{"formula": "(1 1 1)-oriented Ga₄ZnCd₂Cu₄Na surface", "sg": "P4/mbm, No. 127", "xc": "DFT (r2SCAN)", "γ_surf [J m-2]": 0.9}
{"formula": "TiMn₂Sr₆Ge₃O₁₈", "sg": "Cmmm, No. 65", "xc": "hybrid DFT (HSE06)", "calculated energy gap [eV]": 2.3}
{"formula": "(1 1 0)-oriented ZnCuLiSiS₄ surface", "sg": "Pc, No. 7", "xc": "DFT (r2SCAN)", "γ_surf [J m-2]": 0.4}
{"formula": "RbNi4Pb4Bi8", "sg": "P21", "xc": "DFT (r2SCAN)", "heat of formation [eV per atom]": -0.1}